Computed values

We ran HSE06 on Cu2ZnGeS4 (Ama2) and found that its theoretical band gap is 1.68 eV. In experiments on Cu2ZnGeS4 (phase not stated), the band gap is 2.0 eV (direct).
We ran r2SCAN on the Ca-Cd-In compound Ca3Cd4In2 (#12) and found that its density of states within about 0.2 eV of the Fermi level is 0.384 states/eV per atom.
We ran PBEsol on silver copper fluoride (Ag2CuF4) (#64) (+0.5% biaxial strain in the (001) plane) and found that its volume is 15.1 Å³/atom.
When C6H12Cl2HgN4Te3 (#2) is calculated with LDA, the theoretical smallest direct gap is 1.694 eV.